Relaxed structures from a DFT study of the aqueous cleavage of the Si-As bond of SiH2(OH)-AsH2 (a cluster model of arsenic-doped silicon) by water (helped by H3PO4); 3 further explicit waters

They can include metastable forms and fragments. Learned potentials proposed many of the starting structures.

The reactants' complex (1 As, 16 H, 9 O, 1 P and 1 Si atoms, singlet), relaxed in B3LYP-D4 in a continuum of water:
28
pbc="F F F"
O -0.039 0.983 2.123
Si -0.168 2.585 1.687
As 0.993 2.986 -0.347
O -1.54 -2.824 -2.493
O 0.08 -3.146 -0.522
P 0.656 -1.868 0.168
O 1.597 -2.228 1.26
O -0.63 -1.08 0.656
O 1.376 -0.973 -0.898
O -2.379 -0.438 -1.462
O 2.217 -0.123 2.888
O -0.012 0.465 -2.519
H 0.837 0.642 2.487
H -1.612 2.835 1.465
H 0.321 3.434 2.803
H 2.364 2.952 0.318
H 0.849 4.499 -0.213
H -1.071 -2.658 -3.326
H -1.971 -1.968 -2.259
H -0.542 -3.015 -1.328
H 2.226 -0.408 3.815
H -0.438 -0.252 1.21
H -0.944 0.298 -2.246
H -3.263 -0.072 -1.309
H -1.981 -0.598 -0.581
H 2.079 -0.949 2.359
H 0.194 1.357 -2.181
H 0.801 -0.435 -1.554

The products' complex (1 As, 16 H, 9 O, 1 P and 1 Si atoms, singlet), relaxed in B3LYP-D4 in a continuum of water:
28
pbc="F F F"
O 1.164 2.41 0.044
Si 1.344 1.943 1.613
As -1.164 -1.367 3.024
O -2.333 -2.435 -1.219
O -0.267 -1.635 -2.498
P 0.508 -0.511 -1.754
O -0.322 0.658 -1.316
O 1.618 -0.134 -2.79
O 1.202 -1.212 -0.522
O 1.412 0.281 1.67
O 3.057 1.84 -1.925
O -2.711 0.009 -0.11
H 0.506 1.884 -0.49
H 2.63 2.511 2.06
H 0.212 2.38 2.459
H -1.661 -2.576 2.246
H -1.313 -2.029 4.386
H -1.105 -1.993 -2.012
H -3.078 -2.662 -1.798
H -2.605 0.018 0.854
H -2.528 -0.694 3.073
H 2.211 0.647 -2.501
H 1.327 -0.639 0.291
H 0.717 -0.184 2.195
H 2.487 2.181 -1.197
H 3.136 2.572 -2.556
H -1.85 0.331 -0.468
H -2.595 -1.593 -0.76

An intermediate (1 As, 16 H, 9 O, 1 P and 1 Si atoms, singlet), relaxed in B3LYP-D4 in a continuum of water:
28
pbc="F F F"
O 1.678 -1.995 0.726
Si 1.408 -2.385 -0.828
As -0.901 -1.935 -1.357
O -0.332 -2.703 2.518
O 1.501 2.741 0.363
P 0.92 1.384 0.636
O 1.747 0.426 1.464
O -0.504 1.627 1.312
O 0.622 0.595 -0.724
O -1.845 -0.46 2.196
O 0.218 4.29 -1.43
O -0.818 1.989 -2.44
H 0.02 -2.813 3.414
H 1.526 -3.847 -0.981
H 2.189 -1.636 -1.828
H -1.645 -1.343 -0.209
H -1.078 -1 -2.506
H -0.535 1.875 -3.36
H 0.454 -2.529 1.953
H 0.697 3.78 -0.722
H 1.727 -1.006 1.021
H 0.074 1.1 -1.401
H -0.978 0.802 1.642
H -1.297 -1.271 2.361
H -1.656 -3.171 -1.732
H -0.427 4.838 -0.958
H -2.256 -0.251 3.049
H -0.511 2.896 -2.178
